DFT results

When the band of the Al-O stretch of OH bonded to two Al and Ru (one mode per cell) at the reacting site after the step O-H* + RuCp2 → O-Ru(C5H5)* + CpH on hydroxylated α-Al2O3(0001), with 15.3 bridging OH per nm² (1.4 nm² cell) is calculated with rev-vdW-DF2 (remark: such values missed their lab check in r2SCAN+rVV10; the product may have lower forms; less sure, as it couples to atoms that were held), the ω_harm is 648 1/cm.
When the band of the rock of CH3 bonded to Si (the 3rd highest in wavenumber of 3 such; one mode per cell) at the reacting site after the step O-H* + SiMe3(NMe2) → O-SiMe3* + HNMe2 on Si(111) with a full monolayer of OH groups in on-top sites (in-plane cell area of 1.2 nm²) is calculated with r²SCAN+rVV10 (remark: an idealized termination; the product may have lower forms), the ω_harm is 678 1/cm and the harmonic frequency with H replaced by D is 510 1/cm.
We ran r²SCAN+rVV10 on the band of the antisymmetric deformation of CH3 bonded to N (the lower in wavenumber of 2 such; 2 modes per cell) at the reacting site after the step Si-H* + Hf(NEtMe)4 → Si-Hf(NEtMe)3* + HNEtMe on Si₀.₅Ge₀.₅(100)-(2×1) at 1 ML H coverage (one H on each dimer atom) (in-plane cell area of 1.2 nm²) (remark: one random arrangement of the alloy; the product may have lower forms) and found that its mean harmonic wavenumber weighted by IR intensity is 1432 1/cm and its harmonic frequency with H replaced by D is 1027 1/cm.
When the band of the antisymmetric Si-O stretch of OH bonded to Si (mixed with the bend of OH bonded to Si; one mode per cell) at the reacting site after the step O-H* + SiMe3Cl → O-SiMe3* + HCl on a-SiO₂ with 4.1 surface OH sites per nm² (in-plane cell area of 1.5 nm²) is calculated with rev-vdW-DF2 (remark: such values missed their lab check in r2SCAN+rVV10; one small patch, and a learned potential made the glass; the product may have lower forms), the ω_harm is 1018 1/cm.
When a Bi–C defect pair (Bi(Ge)–C(Ge)) in alpha-germanium (at the measured lattice, charge -1, C3v symmetry, local vibrational mode: the 2nd highest of 2) is calculated with r2SCAN meta-GGA (remark: the structure may be metastable in r2SCAN; may depend on the cell's size and k-points), the harmonic vibrational wavenumber is 303 1/cm and the harmonic vibrational wavenumber after ¹²C → ¹³C isotopic substitution of the defect's C is 300 1/cm.
When a Ge–H defect pair (Ge(Y)–Hᵢ) in C-type yttrium sesquioxide (charge +2, C1 symmetry, local vibrational mode: the highest of 3 found about its light atoms, mainly a stretch of O-H) is calculated with HSE06 at r²SCAN's lattice (remark: rough, as the stretch pulls hard on its neighbours), the harmonic vibrational wavenumber is 3392 1/cm.
We ran RPBE at r²SCAN's lattice on a Si–vacancy defect pair (Si(In)–Va(In)) in CuAu-I ordered In₀.₅Ga₀.₅As (In and Ga in alternate (001) planes (the real alloy is mostly random), charge -1, Cs symmetry, local vibrational mode: the highest of 3) and found that its harmonic frequency calculated in the 64-atom host supercell with one k-point is 352 1/cm.
We ran r²SCAN+rVV10 on a gain peak (mostly the C-H stretch of CH3 bonded to N; the higher in wavenumber of 2 such) in the infrared difference spectrum (after less before, reacting groups only, field normal to the surface, 20 cm-1 line width) of the step SiMe3(NMe2) → SiMe3* + NMe2* on O/W(110) (2×1), 0.5 ML in threefold hollow sites (in-plane cell area of 1.1 nm²) (remark: such values missed their lab check in r2SCAN+rVV10; the product may have lower forms) and found that its ω_harm is 2999 1/cm.
When an As–Be defect pair (As(N)–Be(Ga)) in wurtzite gallium mononitride (charge 0, Cs symmetry, local vibrational mode: the 2nd highest of 2, in a phonon gap) is calculated with HSE06 at r²SCAN's lattice (remark: its lab check passed, but had no case like this), the harmonic vibrational wavenumber is 416 1/cm.
When a Be–vacancy defect pair (Be(Ga)–Va(O)) in beta-gallium sesquioxide (charge +1, at a 4-fold site of Ga and a 3-fold site of O, Cs symmetry, local vibrational mode: the 2nd highest of 2) is calculated with r2SCAN meta-GGA (remark: its lab check passed, but had no case like this), the harmonic vibrational wavenumber is 903 1/cm.
We ran r²SCAN+rVV10 on the band of the umbrella of CH3 bonded to C (mixed with the antisymmetric deformation of CH3 bonded to C; the lower in wavenumber of 2 such; 2 modes per cell) at the reacting site after the step ZnEt2 → ZnEt* + Et* on bare Mo(110) (1.1 nm² cell) (remark: such values missed their lab check in r2SCAN+rVV10; the product may have lower forms) and found that its mean harmonic wavenumber weighted by IR intensity is 1396 1/cm.
When a B–C defect pair (B(C)–Cᵢ) in diamond (carbon) (charge 0, C1 but nearly Cs symmetry, local vibrational mode: the 2nd highest of 2, mainly a stretch of C-C) is calculated with HSE06 at r²SCAN's lattice, the harmonic vibrational wavenumber is 1539 1/cm.